- Ba3SrO4 (Cmmm), interstitial Ba: DD-RSH-CAM (remark: further charges may be stable) trap level Et − Ev (2+/+) 4.72 eV, trap depth Ec − Et (2+/+) 0.00 eV, trap level Et − Ev (+/0) 4.72 eV, trap depth Ec − Et (+/0) 0.00 eV
- Be1 Cd1 Te2 (I-42d, #122), H interstitial (H_i), in the growth regime where the defect forms most readily: r²SCAN+rVV10 with HSE06 band edges energy of defect formation with the Fermi level at the gap centre 1.65 eV
- rutile-type RuO2, isolated In solute atom: r²SCAN (remark: it replaces Ru; with a chemical potential of -1.38 eV for the replaced atom) enthalpy of solution from the pure element -1.97 eV
- B1 O3 P1 Sr3 (P63/mmc, #194), antisite O on the P sublattice (O_P): r²SCAN with HSE06 band edges trap level Et − Ev (+/0) 1.70 eV, trap depth Ec − Et (+/0) 1.21 eV, trap level Et − Ev (0/-) 2.57 eV, trap depth Ec − Et (0/-) 0.34 eV
- double perovskite Ba2NiWO6, nickel–tungsten anti-site defect pair, charge: 0: r²SCAN+U close anti-site pair energy 4.09 eV
- Ni0.875Sn0.125O (Fm-3m), random alloy: r²SCAN+U mean atomic volume 10.0 Å3/atom
- Ti2AsTe6 (C2/m): r²SCAN+rVV10 layer exfoliation energy 20.0 meV/Å^2, energy cost per atom of exfoliating a layer 86 meV per atom, exfoliation energy relative to a lower-energy bulk stacking 22.5 meV/Å^2, monolayer density of states at the Fermi level 0.29 per eV per atom, Φ_monolayer 5.23 eV
- MgZnSe2 (Pmn21), Zn vacancy: r²SCAN+rVV10 with HSE06 band edges E_ZPL (electron capture, initial charge -1) 1.46 eV, Franck–Condon shift for electron capture at charge -1 0.48 eV, average phonon energy for electron capture in charge state -1 30 meV, S (Huang–Rhys, lower bound) for e⁻ capture at q = -1 16.2, classical electron capture barrier ΔEb (initial charge -1) 0.49 eV, PL peak position for radiative electron capture by the -1 charge state 0.98 eV
- ordered Cu2Cd0.5Zn0.5SnS4 (P-42m, #111), Cu vacancy defect (v_Cu), in the growth regime where the defect forms most readily: r²SCAN with HSE06 band edges energy of defect formation with the Fermi level at the gap centre 0.58 eV
- ScAsO4 (Cmcm), (112) surface, ending in O over O: r²SCAN scalar surface stress ½ Tr f (positive if tensile) 1.5 N/m
- orthorhombic CaZrO3 (Pnma, #62), O vacancy defect (v_O), 4c position, (x, y, z) = (0.46, 0.25, 0.61): DD-RSH-CAM (remark: further charges may be stable) spectral width of the emission at T = 300 K (h⁺ capture, initial q = +1) 0.66 eV
- Hg2 Rb2 Sn1 Te4 (C2/m, #12), Ba incorporated on the Rb sublattice (Ba_Rb): r²SCAN+rVV10 with HSE06 band edges trap level Et − Ev (+/0) 0.74 eV, trap depth Ec − Et (+/0) 0.00 eV
- Bi1 La4 Pt2 (010) (Cmcm, #63), La termination above Bi: r²SCAN workfunction 3.18 eV
- ordered CdTe0.75Se0.25 (110) (P-43m, #215), Cd termination above 2 Te and, on the other side, Cd2TeSe termination above Cd: r²SCAN+rVV10 mean surface excess energy per unit area 0.38 J/m2, half the trace of the mean surface stress tensor (tensile positive) 0.3 N/m
- Ge1 Pt1 Se1 (010) (Pca21, #29), Se termination above Pt: r²SCAN specific surface energy 0.66 J/m2
- Sr1 Zn2 (010) (Imma, #74), Sr termination above Zn and, on the other side, Zn termination above Zn: r²SCAN mean surface excess energy per unit area 0.83 J/m2, half the trace of the mean surface stress tensor (tensile positive) 0.4 N/m